bare W(110), reaction [C4H7O]* + Hf(MeCp)2Me(OMe) → Me* + [C4H7O]Hf(MeCp)2(OMe)* (Hf(MeCp)2Me(OMe) = methoxo(methyl)bis(methylcyclopentadienyl)hafnium) at a full inhibitor layer of butanal (bound by butanal → C4H7O* + ½ H2; 4.0 per nm²), less one molecule per cell,, 1.48 nm² cell
functional: rev-vdW-DF2//r2SCAN+rVV10
remark: not checked against measurements; from a constrained structure, not a true saddle
transition-state energy relative to the separated reactants: 0.31 eV
reaction barrier from the adsorbed state: 1.26 eV

a-SiO2 slab with 4.1 surface OH per nm², reaction O-H* + RuO4 → O-RuO3(OH)* at a full inhibitor layer of 2,2,6,6-tetramethyl-3,5-heptanedione (enol) (bound by Hthd + OH* → C11H19O2* + H2O; 1.4 per nm²), 1.45 nm² supercell
functional: rev-vdW-DF2//r2SCAN+rVV10
remark: not checked against measurements; one patch of a glass that a learned potential made; the reference layer relaxed to a lower form; the slab has a lower form
transition-state energy relative to the separated reactants: 1.08 eV
reaction barrier from the adsorbed state: 1.42 eV
ΔE‡ shift of the TS level by the inhibitor (inhibited − uninhibited, best site on each): 0.37 eV
energy change of reaction from isolated reactants to adsorbed products: 0.72 eV

bare ruthenium(0001), reaction Ru(tmm)(CO)3 → C7H5O3Ru* + H* (by C-H scission; Ru(tmm)(CO)3 = tricarbonyl(trimethylenemethane)ruthenium) at a full inhibitor layer of ethanethiol (bound by EtSH → C2H5S* + ½ H2; 6.3 per nm²), 1.57 nm² supercell
functional: optB88-vdW//r2SCAN+rVV10
remark: not checked against measurements; a higher saddle may lie on the way; the inhibitors move aside, over an unknown barrier
transition-state energy relative to the separated reactants: 2.64 eV
reaction barrier from the adsorbed state: 3.09 eV
ΔE‡ shift of the TS level by the inhibitor (inhibited − uninhibited, best site on each): 5.36 eV

a-Al2O3 slab with 7.2 surface OH per nm², reaction [C4H9O3P]H* + Mo(NtBu)2(NMe2)2 → [C4H9O3P]Mo(NtBu)2(NMe2)* + HNMe2 (Mo(NtBu)2(NMe2)2 = bis(tert-butylimido)bis(dimethylamido)molybdenum) at a full inhibitor layer of butylphosphonic acid (bound by BuPO3H2 + OH* → PC4H10O3* + H2O; 5.4 per nm²), 1.11 nm² supercell
functional: r2SCAN+rVV10
remark: not checked against measurements; one patch of a glass that a learned potential made; the reference layer relaxed to a lower form; the slab has a lower form
transition-state energy relative to the separated reactants: 0.38 eV

amorphous Si3N4 with 4.3 NH2 and 4.3 NH per nm², reaction N-H* + MoO2Cl2 → N-MoO2Cl* + HCl at a full inhibitor layer of benzenethiol (bound by PhSH + NH2* → C6H5S* + NH3; 3.4 per nm²), less one molecule per cell,, 1.16 nm² cell
functional: rev-vdW-DF2//r2SCAN+rVV10
remark: not checked against measurements; its edge-sharing tetrahedra may be unusually reactive; one patch of a glass that a learned potential made; the slab has a lower form
transition-state energy relative to the separated reactants: 0.41 eV
reaction barrier from the adsorbed state: 1.27 eV

bare molybdenum(110), reaction MoO2Cl2 → MoO2Cl* + Cl* at a full inhibitor layer of C6H6 (bound by C6H6 → C6H5* + ½ H2; 2.6 per nm²), 1.54 nm² supercell
functional: r2SCAN+rVV10
remark: not checked against measurements; from a constrained structure, not a true saddle; the inhibitors move aside, over an unknown barrier; the top may be a constrained point on the way into the layer
transition-state energy relative to the separated reactants: -0.98 eV

monoclinic ZrO2(-111), hydroxylated (4.5 bridging OH per nm²), reaction Ru(tmm)(CO)3 → Ru(tmm)(CO)2* + CO (Ru(tmm)(CO)3 = tricarbonyl(trimethylenemethane)ruthenium) at a full inhibitor layer of butanethiol (bound by BuSH + OH* → C4H9S* + H2O; 3.0 per nm²), less one molecule per cell,, 1.33 nm² supercell
functional: optB88-vdW//r2SCAN+rVV10
remark: not checked against measurements; from a constrained structure, not a true saddle; the constraint may raise the top
transition-state energy relative to the separated reactants: 0.89 eV
reaction barrier from the adsorbed state: 2.02 eV
ΔE‡ shift of the TS level by the inhibitor (inhibited − uninhibited, best site on each): 0.25 eV

a-HfO2 (6.7 OH/nm²) after the reaction O-H* + Ru(EtCp)2 → O-Ru(EtCp)* + EtCpH, reaction Ru(EtCp)* + H2 → RuH* + EtCpH, 1.19 nm² supercell
functional: optB88-vdW//r2SCAN+rVV10
remark: not checked against measurements; from a constrained structure, not a true saddle; one patch of a glass that a learned potential made
transition-state energy relative to the separated reactants: 0.93 eV